Simulation summary

ThAl2 intermetallic (P6/mmm, no. 191), (10-12) surface / DFT-LDA / surface energy 1.65 J/m2
VCuAl2 intermetallic (P4/mmm, no. 123), (221) surface / r²SCAN / surface energy 1.96 J/m2
ThNi2 intermetallic (P6/mmm, no. 191), (10-12) surface, non-spin-polarized / GGA-PBEsol / surface energy 1.66 J/m2
copper aluminum silicide Cu8AlSi2 (Immm, no. 71), (100) surface / r²SCAN / surface energy 1.43 J/m2
potassium lead oxide K2Pb2O3 (I2_13, no. 199), (110) surface / r²SCAN+rVV10 / surface energy 0.63 J/m2
SrP2O6 (P2_1/c, no. 14), (012) surface / r²SCAN (remark: perhaps lowered by a distortion) / surface energy 0.59 J/m2
nickel iron vanadium oxide NiFeV4O12 (C2, no. 5), (010) surface / r²SCAN / surface energy 0.59 J/m2
tantalum molybdenum boride TaMoB (Cmcm, no. 63), (130) surface / r²SCAN / surface energy 3.72 J/m2
HfB12 (Fm-3m), (311) surface / r²SCAN+rVV10 / surface energy 3.13 J/m2
Pt2Cd intermetallic (Fd-3m, no. 227), (100) surface / r²SCAN+rVV10 (remark: perhaps lowered by a distortion) / surface energy 1.45 J/m2
yttrium zirconium nitride YZr2N3 (I4/mmm, no. 139), (001) surface / GGA-PBEsol / surface energy 1.37 J/m2
Zn2AlO2N (Cmc21), (130) surface / r²SCAN / surface energy 1.51 J/m2
strontium magnesium germanide SrMg5Ge2 (Immm, no. 71), (121) surface / DFT-LDA / surface energy 0.76 J/m2
BaMg2Bi2 intermetallic (P-3m1, no. 164), (20-21) surface / r²SCAN / surface energy 0.47 J/m2
yttrium hafnium boride YHf2B6 (P6/mmm, no. 191), (11-26) surface / r²SCAN / surface energy 2.87 J/m2
hafnium gallium carbide Hf3GaC2 (P6_3/mmc, no. 194), (10-11) surface / r²SCAN / surface energy 2.29 J/m2
MgSr2BaSi2O8 (P-3m1, no. 164), (10-10) surface / r²SCAN / surface energy 1.20 J/m2
V5GeSi2 (I4/mcm), (103) surface / r²SCAN / surface energy 2.62 J/m2
pyrochlore Ru2Hg2O7, (210) surface / r²SCAN / surface energy 1.11 J/m2
Ti2Pd5Ag4Pb intermetallic (P4/mmm, no. 123), (001) surface / r²SCAN / surface energy 0.61 J/m2
copper cadmium oxide Cu2CdO4 (I4_1/a, no. 88), (110) surface / r²SCAN (remark: may be polar) / surface energy 1.46 J/m2
Ca2AgSn2 intermetallic (C2/m, no. 12), (31-3) surface / r²SCAN / surface energy 0.76 J/m2
Zr2Zn3Al (Pmm2), (110) surface / r²SCAN / surface energy 1.73 J/m2
copper iron oxide Cu2FeO4 (Imma, no. 74), (100) surface / r²SCAN+U+rVV10 / surface energy 1.37 J/m2
hafnium technetium oxide Hf15TcO32 (Cm, no. 8), (100) surface / r²SCAN / surface energy 1.32 J/m2
scandium thallium sulfide Sc4TlS2 (Cmcm, no. 63), (130) surface / r²SCAN+rVV10 / surface energy 1.06 J/m2
NiMgSiO4 (Imma, no. 74), (112) surface / r²SCAN+U / surface energy 1.93 J/m2
barium mercury selenide BaHgSe2 (Pmc2_1, no. 26), (120) surface / r²SCAN+rVV10 / surface energy 0.54 J/m2
Sc2Co2Al (Immm), (001) surface / r²SCAN / surface energy 1.52 J/m2
Zr2Nb3Re intermetallic (R-3m, no. 166), (10-11) surface / r²SCAN / surface energy 2.41 J/m2
antiperovskite ZnMn3N (Pm-3m, no. 221), (100) surface / r²SCAN / surface energy 1.39 J/m2
Bi3GeS6 (Cmc2_1, no. 36), (130) surface / r²SCAN+rVV10 (remark: perhaps lowered by a distortion) / surface energy 0.26 J/m2